## AlBN2 (R3m), +0.5% uniaxial strain along [0001]
PBEsol results
CBM effective mass: 0.42 m₀

## tin fluoride (SnF2) (Fm-3m)
LDA results
ΔE_f: -2.58 eV/atom
observed: SnF2 (monoclinic, C2/c): formation enthalpy -649 kJ/mol, or -2.24 eV/atom

## Cr2CO (P-6m2)
PBE results
remark: doubtful
ΔE_f: -0.61 eV/atom

## indium gallium aluminum oxide (In2GaAlO6) (P-6m2)
LDA results
CBM effective mass: 0.25 m₀

## Ta3Se4S2, sheet
PBEsol results
work function Φ: 4.87 eV

## cobalt platinum nickel silicide (CoPtNi2Si4) (Pm), (001) in-plane biaxial strain of +2.4%
LDA results
mean density of states in a window of roughly ±0.2 eV centred on E_F: 0.280 states/eV per atom
ΔE vs. the undeformed cell: 14.08 meV/atom
avg. in-plane stress (+ = tension): 7.308 GPa

## vanadium cobalt silver oxide (V3CoAg3O8) (P-1)
PBE+U results
a: 6.080 Å
lattice parameter b: 6.081 Å
c lattice constant: 7.160 Å

## ordered Sn0.5Si0.5O2 (P2_1), under an applied pressure of 1.5 GPa
rigid-ion Morse (force field) results
remark: doubtful: it relaxed to a cell whose proportions differ from the given one's by over 8%
cell volume per atom: 13.8 Å^3/atom

## SrIn4 intermetallic (I4/mmm)
PBEsol results
cell volume per atom: 28.5 Å^3/atom

## ordered W0.5Mo0.5Se2 (P-6m2), (0001) in-plane biaxial strain of -0.8%
PBE+D3(BJ) results
directionally averaged hole effective mass (harmonic mean): 0.936 m₀
ΔE vs. the undeformed cell: 1.936 meV/atom
avg. in-plane stress (+ = tension): -1.873 GPa

## ScBiO2Te (I4mm), (110) in-plane biaxial strain of -2%
PET-OMAD-S (machine-learned potential) results
remark: without LO-TO splitting
top zone-centre optical mode: 496 cm-1

## HfZrN2 (P4/nmm), -3.6% biaxial strain in the (110) plane
PBEsol results
mean density of states in a window of roughly ±0.4 eV centred on E_F: 0.285 states/eV per atom
ΔE vs. the undeformed cell: 71.93 meV/atom
avg. in-plane stress (+ = tension): -30.55 GPa